- trigonal indium cadmium gallium fluoride (InCdGaF₆) in P312, #149, neutral H interstitial, 27-atom cell, from the pure elements: DFT-PBEsol defect formation enthalpy ΔH_f 2.3 eV
- MnFe6Al5 in Cmmm, (010) surface, 6.0 Å film: SCAN+rVV10 DOS within ~0.2 eV of E_F 0.586 states/eV per atom, spin polarization near the Fermi level -36.58 %, highest spin magnetic moment among all atomic sites 2.403 Bohr magnetons
- Hf4ZrS9Se in P3m1, neutral S interstitial, 45-atom cell: HSE06+D3 calculated largest spacing between adjacent energy levels near the Fermi level 1.153 eV, calculated E_LUMO − E_HOMO 1.153 eV
- orthorhombic S₃SeSnZr in Imm2, #44: B1WC calculated largest spacing between adjacent energy levels near the Fermi level 0.742 eV, calculated E_LUMO − E_HOMO 0.742 eV